DFT results

## MoSi2-type Au2Al (100) surface, 10.0 Å slab
vdW-DF-cx results
remark: doubtful: it includes the strain energy of another functional's geometry
surface energy: 1.69 J/m2

## LaPt4CuAlGa [P2/m]
PET-OMat-S (machine-learned potential) results
transverse speed of sound in a polycrystal: 1.717 km/s
elastic Debye temperature: 221.0 K

## WCo2Ni (100) surface [#119], 7.1 Å slab
DFT-r2SCAN results
work function: 4.80 eV

## ScZrIn [#194]
HSEsol results
density of states within about 0.4 eV of the Fermi level: 0.956 states/eV per atom

## Nb4Mn4Ni4Al3Ga [#215]
PET-OMat-S (machine-learned potential) results
volume: 13.5 Å³/atom

## CaCu2Si (11-20) surface [#166], 4.1 Å slab
DFT (LDA) results
remark: doubtful: it includes the strain energy of another functional's geometry
surface energy: 1.30 J/m2

## AgSnMnTe3, (001) film, about 9 Å thick (on the ordered crystal's own axes), with S for the outermost Te
WC results
magnetic moment: 0.67 μB/atom

## YScCTe [P63mc]
DFT-r2SCAN results
volume: 20.4 Å³/atom

## diiron silicide (Fe2Si) [#164], Mo incorporated on the Si sublattice (MoSi), 1 in every 12 substituted
DFT-PBEsol results
density of states within about 0.4 eV of the Fermi level: 0.693 states/eV per atom
spin polarisation near the Fermi level: 20.42 %
net spin moment of the cell: 25.23 μB
largest spin moment on one atom: 2.556 μB

## Sr2Ir2GaSi [#99], neutral Ir-on-Ga antisite (IrGa), relative to the pure elements, supercell of 24 atoms
DFT-r2SCAN results
formation energy: 1.81 eV

## SrAu2Ge2 [P4/nmm]
DFT-PBEsol results
remark: without LO-TO splitting
highest zone-center phonon: 208 cm-1

## Mg2Cd2S3Te (11-20) surface [#160], 6.3 Å slab
r2SCAN+rVV10 results
computed band gap: 2.30 eV

## AgAs2 [P21/c], Au substituting for Ag, 1 in 8
DFT-r2SCAN results
substitution energy: 0.05 eV

## Al6P3AsSb2 [#156], neutral P-on-As antisite (PAs), 48-atom simulation cell
DFT-PBEsol results
computed gap between filled and empty levels: 0.066 eV

## Ca6AuAg [I4/mmm], neutral Ar interstitial, 32-atom cell
DFT-r2SCAN results
density of states within about 0.4 eV of the Fermi level: 0.815 states/eV per atom

## KAuCdS2 (010) surface [#13], 16.0 Å slab
DFT-PBEsol results
ionization potential: 4.94 eV